Compound; Symmetry; Case; Functional; Result
tetragonal N4TaTi4V3; I4mm; -; DFT-PBEsol; mean density of states in a window of roughly ±0.4 eV centred on E_F 0.524 states/eV per atom
Ti10TaNbSb4; I-42m; -; DFT (r2SCAN); "mean density of states in a window of roughly ±0.4 eV centred on E_F 1.299 states/eV per atom; enthalpy of mixing ΔH_mix from the P-4m2 end members Ti5TaSb2 and Ti5NbSb2 -0.509 meV atom⁻¹"
orthorhombic Al7Cu3Ni4; Amm2; -; r2SCAN+rVV10; mean density of states in a window of roughly ±0.4 eV centred on E_F 0.262 states/eV per atom
hexagonal Al3NiTi2; P63/mmc; -; optB88-vdW; "mean density of states in a window of roughly ±0.4 eV centred on E_F 0.906 states/eV per atom; near-E_F spin polarization -8.61 %; maximum site-projected spin moment 0.515 μB"
HfTiZr6Pd4; I4mm; -; DFT-PBEsol; "mean density of states in a window of roughly ±0.4 eV centred on E_F 0.733 states/eV per atom; Voigt–Reuss–Hill shear modulus 52.86 GPa; Hill-averaged Young's modulus 140.7 GPa; highest zone-center phonon frequency of the computed cell 241.0 1/cm; enthalpy of mixing ΔH_mix from the P4mm end members HfZr3Pd2 and TiZr3Pd2 4.716 meV atom⁻¹; Poisson's ratio (Voigt–Reuss–Hill average) 0.331"
rhombohedral CrGa3Rh4; R-3m; neutral Rh_Ga defect (8-fold site), 32-site supercell; vdW-DF2; "mean density of states in a window of roughly ±0.4 eV centred on E_F 0.669 states/eV per atom; near-E_F spin polarization 38.38 %; total spin moment m_s of the cell 12.45 μB; maximum site-projected spin moment 2.653 μB"
hexagonal HfN6Zr5; P-6m2; Pb_Zr defect (site 1 of 3), 1/20 substitution; vdW-DF-C09; mean density of states in a window of roughly ±0.4 eV centred on E_F 0.273 states/eV per atom
orthorhombic Ca5Cu2In; Fmmm; -; HSE12s; mean density of states in a window of roughly ±0.4 eV centred on E_F 0.528 states/eV per atom
Sr3GaO; Pm-3m; -; OFR2; mean density of states in a window of roughly ±0.4 eV centred on E_F 0.695 states/eV per atom
triclinic SbSnTe3; P-1; -; OFR2; mean density of states in a window of roughly ±0.4 eV centred on E_F 0.436 states/eV per atom
Mg9GaSn2; P4/mmm; In substituting for Sn, 1 in 8; DFT (LDA); mean density of states in a window of roughly ±0.4 eV centred on E_F 0.387 states/eV per atom
triclinic Ag3BaSb2; P-1; neutral N_i defect, 24-site supercell; DFT-PBEsol; mean density of states in a window of roughly ±0.4 eV centred on E_F 0.251 states/eV per atom
orthorhombic AuBa2Sn3; Fmmm; -; N12; mean density of states in a window of roughly ±0.4 eV centred on E_F 0.441 states/eV per atom
Mo2RhCo; Pmmm; -; DFT (LDA); mean density of states in a window of roughly ±0.4 eV centred on E_F 0.779 states/eV per atom
Ni6BSn2; Fm-3m; neutral Ni vacancy, 36-atom cell; hybrid DFT (HSE06); mean density of states in a window of roughly ±0.4 eV centred on E_F 0.391 states/eV per atom
orthorhombic ordered Hf0.75Ti0.25N; Cmmm; neutral V_N defect (next to 5 Hf and 1 Ti), 32-site supercell; DFT-PBEsol; mean density of states in a window of roughly ±0.4 eV centred on E_F 0.362 states/eV per atom